Ti(OiPr)4 adsorbed on Ge(100)-(2×1), with one OH and one H on each dimer, and every OH on the same side of the row, coverage 0.39 per nm², reacted: TiC12H29O5 (with OH from the surface, on Ge) / r2SCAN+rVV10 (remark: not checked against measurements; other products may be lower) / reaction energy for chemisorption from the gas, with reaction at the surface (negative = exothermic): -1.29 eV